Task: estimate the r2SCAN+rVV10//rev-vdW-DF2 result for the reaction Ru(EtCp)(dmpd)* → Ru(CH3C(CH)CHC(CH2)CH3)(EtCp)* + H* on Ru(0001) precovered with 7.5 O per nm² (1.59 nm² cell, dmpd: 2,4-dimethylpentadienyl) (remark: the same calculation in rev-vdW-DF2 missed its lab check on clean surfaces' barriers; any barrier to entering the layer is left out).
Answer: transition-state energy relative to the gas-phase reactant -1.25 eV

Q: What does RPBE//rev-vdW-DF2 give for the reaction RuCp2* → Ru(cyclo[CCHCHCHCH])(Cp)* + H* on Al-terminated RuAl(100) (remark: the barrier may be too low, as DFT didn't follow the whole path)?
A: The transition-state energy relative to the gas-phase reactant is 1.44 eV.

Task: estimate the optB88-vdW//rev-vdW-DF2 result for the reaction Ni(acac)2* → Ni(CH3C(O)CC(CH3)O)(acac)* + H* on Al/Ni-terminated NiAl(110) precovered with 2.4 CH3 per nm² (1.64 nm² cell, acac: acetylacetonate) (remark: the same calculation in rev-vdW-DF2 missed its lab check on clean surfaces' barriers; any barrier to entering the layer is left out).
Answer: transition-state energy relative to the gas-phase reactant 0.04 eV

Task: estimate the RPBE//rev-vdW-DF2 result for C2H6* → C2H5* + H* on the Si-terminated NiSi2(111) surface.
Answer: transition-state energy relative to the gas-phase reactant 1.90 eV

Task: estimate the RPBE//rev-vdW-DF2 result for the reaction Rh(MeCp)(chd)* → Rh(chd)* + (MeCp)* on Rh(111) (chd: 1,3-cyclohexadiene) (remark: the path may rise further; only an estimate, as no saddle converged).
Answer: transition-state energy relative to the gas-phase reactant 0.94 eV

Q: What does RPBE//rev-vdW-DF2 give for the dissociation of adsorbed CH3Br into adsorbed CH3 and adsorbed Br on the Si-terminated (021) surface of C49-TiSi2 (indexed with a < c < b)?
A: The transition-state energy relative to the gas-phase reactant is 0.84 eV.

Q: What does rev-vdW-DF2 give for the surface reaction HCOOH_ads → COOH_ads + H_ads on Mo(110) with 10.7 × 10¹⁴ cm⁻² of preadsorbed F (cell cross-section 1.12 nm^2) (remark: this method missed its lab check on clean surfaces' barriers; the layer has a lower arrangement that the search missed; the barrier may be too high, as the path starts above the reactants' lowest state; the layer rearranges into a higher form than its reference, and a lower one may exist; any barrier to entering the layer is left out)?
A: The transition-state energy relative to the gas-phase reactant is -0.95 eV.

Q: What does r2SCAN+rVV10//rev-vdW-DF2 give for the reaction Mo(N(CH3)2)4* → Mo(N(CH3)2)3* + N(CH3)2* on Si-terminated tetragonal MoSi2(112) precovered with 15.7 Si per nm² (cell cross-section 1.65 nm^2) (remark: the same calculation in rev-vdW-DF2 missed its lab check on clean surfaces' barriers; the barrier may be too high, as the path starts above the reactants' lowest state; the search may have missed a lower arrangement of the layer; the layer is metastable)?
A: The transition-state energy relative to the gas-phase reactant is -2.52 eV.